DFT results

reaction Rh(MeCp)(chd)* → Rh(cyclo[C(CH2)CHCHCHCH])(chd)* + H* on Rh(111) precovered with 1.3 (MeCp) per nm², 1.57 nm² cell, chd: 1,3-cyclohexadiene
functional: optB88-vdW//rev-vdW-DF2
remark: the same calculation in rev-vdW-DF2 missed its lab check on clean surfaces' barriers
E_TS − E_IS, with the adsorbed reactant as initial state: 0.54 eV
transition-state destabilization relative to the clean surface, both energies referenced to the gas (positive = less stable): 0.33 eV

BHF* dissociation to BF* + H* at the (100) surface of iridium
functional: r²SCAN+rVV10//rev-vdW-DF2
remark: the same calculation in rev-vdW-DF2 missed its lab check; the saddle is mainly another motion than the bond's breaking
E_TS − E_IS, with the adsorbed reactant as initial state: 0.00 eV

the reaction Mo((CH3)3CN)2(N(CH3)2)2* → Mo((CH3)3CN)2(N(CH3)2)* + N(CH3)2* on Mo(110) precovered with 14.3 Zn per nm², 1.75 nm² cell
functional: optB88-vdW//rev-vdW-DF2
remark: the same calculation in rev-vdW-DF2 missed its lab check on clean surfaces' barriers; DFT didn't follow the whole path
E_TS − E_IS, with the adsorbed reactant as initial state: 0.70 eV
E_TS − E(gas-phase reactant): -0.74 eV

reaction Ru(CH3)Cp(CO)2* → RuCp(CO)2* + CH3* on Ru(0001) precovered with 1.9 (Cp) per nm², 1.59 nm² cell
functional: rev-vdW-DF2
remark: this method missed its lab check on clean surfaces' barriers
E_TS − E_IS, with the adsorbed reactant as initial state: 0.63 eV
E_TS − E(gas-phase reactant): -2.23 eV